First-principles data

r2SCAN+rVV10 predicts that Cmce Ga(001) on Pm-3m ZrRh3(110) has a W_sep of 4.38 J/m2, a shortest interatomic distance across the interface of 2.41 Å and a contact potential difference of -0.19 eV.